DFT results

Within r²SCAN with HSE06 band edges, a bismuth antisite on the barium site (Bi_Ba) in Ba3Bi2P4O16 (#15) (site 4e at 0 0.05 0.25) is found to have a number of unpaired electrons (q = +1) of 0.00, a number of unpaired electrons (q = 0) of 1 and a number of unpaired electrons (q = -1) of 0.00. Within r²SCAN, the (101) surface of MnSrSbF (#129) (outermost layer Sr, subsurface MnF) is found to have an ESS − EV (filled surface states) of 0.13 eV and a directionally averaged tensile surface stress of -0.2 N/m.